Computed values

Formula	Space group	Case	Theory	Remark	Relative energy E_rel (reference: Cmm2 ordering) [meV per atom]
Cu3TaAs2I2	Imm2, no. 44	-	PBE	doubtful: it includes the strain energy of another functional's geometry	177.6
CdZn3S2Te2	Cmm2, no. 35	atomic ordering with P2 symmetry	PET-MAD-S 1.6 (machine-learned potential)	-	-0.436
ZrGe2SiO8	Immm	-	r2SCAN	-	7.936
Hf2SnSiO8	Cmmm, no. 65	-	PBEsol	doubtful: it includes the strain energy of another functional's geometry	-16.41
In2Al2P3Sb	Amm2, no. 38	atomic ordering with Imm2 symmetry	PET-MAD-S 1.6+D3(BJ) (machine-learned potential)	-	9.831